DFT results

We ran DFT (r2SCAN) on Ra₅Nb₅O₁₇ (Immm) and found that its net moment is 0.0 μB per atom.
When Ni10SnGeO8(BO3)4 (P21/m) is calculated with r²SCAN+U, the largest atomic moment is 1.70 μB, the magnetisation is 0.00 T and the lead of parallel spins over the best other order is -17 meV per magnetic atom.
When HgC3NH10I3 (P21/c) is calculated with r²SCAN+rVV10, the energy of formation is -0.3 eV per atom.
We ran DFT (r2SCAN) on the TaCo₄Al₃(116) surface (I4/mmm) and found that its surface energy is 2.7 J/m².
When Y3ZnC3 (Pmma) is calculated with r²SCAN+rVV10, the density is 4.93 g/cm³, the energy above competing phases is 28 meV/atom, the cohesive energy is 5.86 eV/atom and the states at Fermi level is 0.27 per eV per atom.
We ran DFT (r2SCAN) on Pd₄AuCd₃ (Pmmm) and found that its energy of formation is -0.4 eV per atom.
We ran DFT (r2SCAN) on CdBe₄Te₅ (I-4) and found that its electronic permittivity by r2SCAN is 7.11.
We ran DFT-PBEsol on ThOs2Ge2 (I4/mmm) and found that its volume is 18 Å³ per atom.
We ran DFT (r2SCAN) on the LaYS₃(10-3) surface (P2₁/m) and found that its surface energy is 0.7 J/m².
We ran DFT (r2SCAN) on Y₆MnTe₂ (P-62m) and found that its largest atomic moment is 3.65 μB, its magnetisation is 0.03 T, its size of the spin polarisation at Fermi level is 19 % and its lead of parallel spins over the best other order is 39 meV per magnetic atom.
When Na₃LiWO₅ (P-1) is calculated with DFT (r2SCAN), the shear modulus is 47 GPa and the Young's modulus is 114 GPa.
When Ba3In2O5F2 (I4/mmm) is calculated with the study of doping limits (r²SCAN, against HSE06's band edges), the n-type doping limit below the conduction-band bottom is 1.00 eV and the p-type doping limit above the valence-band top is 0.46 eV.